CsSc2Si2Te2 [P-3m1], (01-11) surface by r2SCAN => E$_{vac}$ − E$_F$ 4.05 eV